{"formula": "KAg3S2", "sg": "#227", "case": "(1 0 0) face", "xc": "r2SCAN+rVV10", "surface energy [J/m²]": 0.5}
{"formula": "Y2ZnO4", "sg": "#12", "case": "(1 1 1) face", "xc": "DFT (r2SCAN)", "surface energy [J/m²]": 0.8}
{"formula": "Pd5Al6", "sg": "#71", "case": "(1 1 2) face", "xc": "DFT (r2SCAN)", "surface energy [J/m²]": 1.4}
{"formula": "alpha-diboron trioxide", "sg": "#152", "case": "(10-10) face", "lab value": "B2O3 (phase not stated): mean surface energy 0.096 J/m² (solid)", "xc": "DFT (r2SCAN)", "surface energy [J/m²]": 0.6}